compound	space group	theory	Re(ε) at 633 nm	ε″(633 nm)
SrAuAl3 intermetallic	I4mm	r2SCAN meta-GGA	-6.0	21
ordered W0.125Mo0.875	R-3m	r2SCAN meta-GGA	3.5	32